DFT results

Bi₈.₄Nb₆.₄Te₁₈.₉O₆₆.₃ glass; r2SCAN+rVV10 (remark: a learned potential made the glass); gravimetric density: 6.084 g/cm^3; elastic modulus: 46.5 GPa; average cation coordination number: 4.75; bond length (mean): 2.083 Å; formation energy: -1.56 eV per atom
In₂₅.₈Al₅.₉W₅.₂O₆₃.₁ glass; r2SCAN+rVV10 (remark: a learned potential made the glass); gravimetric density: 6.507 g/cm^3; elastic modulus: 97.6 GPa; average cation coordination number: 5.45; bond length (mean): 2.070 Å; formation energy: -2.08 eV per atom
silver-germanium-tellurium glass (21 at.% Ag, 39 at.% Ge and 40 at.% Te); r2SCAN+rVV10 (remark: a learned potential made the glass); gravimetric density: 6.258 g/cm^3; elastic modulus: 39.0 GPa; average number of nearest neighbors per atom: 4.14; bond length (mean): 2.743 Å; formation energy: 0.0602 eV per atom
Hf₃₃.₅Al₁.₈O₅₅N₉.₇ glass; r2SCAN+rVV10 (remark: a learned potential made the glass); gravimetric density: 9.470 g/cm^3; elastic modulus: 154 GPa; average cation coordination number: 6.20; bond length (mean): 2.100 Å; formation energy: -3.38 eV per atom
Hf₁₇.₂Ta₈.₉La₆.₉O₆₇ glass; r2SCAN+rVV10 (remark: a learned potential made the glass); gravimetric density: 8.231 g/cm^3; elastic modulus: 113 GPa; average cation coordination number: 6.39; bond length (mean): 2.166 Å; formation energy: -3.55 eV per atom
amorphous Bi65Pb35 oxide; r2SCAN+rVV10 (remark: a learned potential made the glass); gravimetric density: 8.269 g/cm^3; elastic modulus: 31.7 GPa; average cation coordination number: 4.44; bond length (mean): 2.275 Å; formation energy: -1.23 eV per atom
amorphous Si61B39 oxide; r2SCAN+rVV10 (remark: a learned potential made the glass); gravimetric density: 2.114 g/cm^3; elastic modulus: 46.7 GPa; average cation coordination number: 3.60; bond length (mean): 1.537 Å; formation energy: -2.82 eV per atom
amorphous In68W17Zn15 oxide; r2SCAN+rVV10 (remark: a learned potential made the glass); gravimetric density: 6.865 g/cm^3; elastic modulus: 99.4 GPa; average cation coordination number: 5.49; bond length (mean): 2.097 Å; formation energy: -1.88 eV per atom
La₃₆.₈Al₃.₂O₆₀ glass; r2SCAN+rVV10 (remark: a learned potential made the glass); gravimetric density: 6.026 g/cm^3; elastic modulus: 78.7 GPa; average cation coordination number: 6.11; bond length (mean): 2.415 Å; formation energy: -3.63 eV per atom
La₂₀.₂Zr₉.₂Y₈.₈O₆₁.₈ glass; r2SCAN+rVV10 (remark: a learned potential made the glass); gravimetric density: 5.949 g/cm^3; elastic modulus: 104 GPa; average cation coordination number: 6.53; bond length (mean): 2.358 Å; formation energy: -3.73 eV per atom
amorphous In74Hf21Sn5 oxide; r2SCAN+rVV10 (remark: a learned potential made the glass); gravimetric density: 7.385 g/cm^3; elastic modulus: 112 GPa; average cation coordination number: 5.76; bond length (mean): 2.141 Å; formation energy: -2.22 eV per atom
germanium-arsenic-selenium glass (28 at.% Ge, 25 at.% As and 47 at.% Se); r2SCAN+rVV10 (remark: a learned potential made the glass); gravimetric density: 4.478 g/cm^3; elastic modulus: 20.3 GPa; average number of nearest neighbors per atom: 2.79; bond length (mean): 2.427 Å; formation energy: -0.0955 eV per atom
glassy iron-nickel-boron (70 at.% Fe, 11 at.% Ni and 19 at.% B); r²SCAN (remark: a learned potential made the glass); gravimetric density: 7.495 g/cm^3; average number of nearest neighbors per atom: 12.3; bond length (mean): 2.476 Å; formation energy: 0.0166 eV per atom
amorphous Hf59Al30Ta11 oxide; r2SCAN+rVV10 (remark: a learned potential made the glass); gravimetric density: 7.842 g/cm^3; elastic modulus: 143 GPa; average cation coordination number: 5.87; bond length (mean): 2.021 Å; formation energy: -3.50 eV per atom
arsenic-selenium glass (22 at.% As and 78 at.% Se); a learned potential; specific mass: 4.180 g/cm^3; atomic number density: 32.24 atoms/nm³; average number of nearest neighbors per atom: 2.223
Ti₁₇Hf₁₆.₃O₆₆.₇ glass; r2SCAN+rVV10 (remark: a learned potential made the glass); gravimetric density: 6.753 g/cm^3; elastic modulus: 133 GPa; average cation coordination number: 6.05; bond length (mean): 2.027 Å; formation energy: -3.51 eV per atom
Zr₂₀.₁Al₁₁.₆Hf₃.₅O₆₄.₇ glass; r2SCAN+rVV10 (remark: a learned potential made the glass); gravimetric density: 5.330 g/cm^3; elastic modulus: 144 GPa; average cation coordination number: 5.89; bond length (mean): 2.048 Å; formation energy: -3.53 eV per atom
La₃₁.₁Ba₇.₄Hf₂.₅O₅₉ glass; r2SCAN+rVV10 (remark: a learned potential made the glass); gravimetric density: 6.190 g/cm^3; elastic modulus: 68.1 GPa; average cation coordination number: 6.13; bond length (mean): 2.471 Å; formation energy: -3.54 eV per atom
Hf₂₉.₁Sr₆.₄O₆₄.₅ glass; r2SCAN+rVV10 (remark: a learned potential made the glass); gravimetric density: 8.466 g/cm^3; elastic modulus: 125 GPa; average cation coordination number: 6.40; bond length (mean): 2.196 Å; formation energy: -3.69 eV per atom
germanium-antimony-phosphorus-tellurium glass (23 at.% Ge, 28 at.% Sb, 14 at.% P and 35 at.% Te); r2SCAN+rVV10 (remark: a learned potential made the glass); gravimetric density: 5.510 g/cm^3; elastic modulus: 30.3 GPa; average number of nearest neighbors per atom: 2.99; bond length (mean): 2.701 Å; formation energy: 0.0769 eV per atom
Ti₂₁.₂Nb₈.₅Ta₁.₉O₆₈.₄ glass; r2SCAN+rVV10 (remark: a learned potential made the glass); gravimetric density: 4.360 g/cm^3; elastic modulus: 95.4 GPa; average cation coordination number: 5.54; bond length (mean): 1.942 Å; formation energy: -3.13 eV per atom
amorphous Zn39In21Sn21Al19 oxide; r2SCAN+rVV10 (remark: a learned potential made the glass); gravimetric density: 5.710 g/cm^3; elastic modulus: 114 GPa; average cation coordination number: 4.97; bond length (mean): 2.018 Å; formation energy: -1.98 eV per atom
In₂₈.₈Si₄.₇Zn₃.₉Hf₂O₆₀.₆ glass; r2SCAN+rVV10 (remark: a learned potential made the glass); gravimetric density: 6.372 g/cm^3; elastic modulus: 97.6 GPa; average cation coordination number: 5.28; bond length (mean): 2.090 Å; formation energy: -2.04 eV per atom
germanium-antimony-tellurium glass (34 at.% Ge, 33 at.% Sb and 33 at.% Te); r2SCAN+rVV10 (remark: a learned potential made the glass); gravimetric density: 5.736 g/cm^3; elastic modulus: 31.5 GPa; average number of nearest neighbors per atom: 3.07; bond length (mean): 2.731 Å; formation energy: 0.0912 eV per atom